crystal	symmetry	system	functional	result
gaseous [Sc(NCO)3]2	-	-	PBE0-D3(BJ)	smallest Sc-N interatomic distance, central atom to ligand 1.971 Å; maximum Sc-N distance between the central atom and its ligands 2.169 Å; intrinsic atomic orbital partial charge on the central scandium 1.44 e; Bader charge of the central Sc atom 2.11 e; d(M···M), M = central atom 3.292 Å
AlN (aluminum nitride)	P6₃mc, hexagonal	ordered substitutional alloy with Sc occupying 1/4 of the Al sites, wurtzite structure, neutral Al3ScN4 cell of symmetry P3m1, Sc fills whole (0001) planes, in tension along [0001], other stresses relaxed	DFT (r2SCAN)	minimum Sc–N distance at maximum stress among atoms that are neighbors in the unstrained crystal 2.04 Å; maximum Sc–N bond length at peak stress (bonds as defined in the unstrained crystal) 2.63 Å; minimum Al–N distance at maximum stress among atoms that are neighbors in the unstrained crystal 1.91 Å; maximum Al–N bond length at peak stress (bonds as defined in the unstrained crystal) 2.18 Å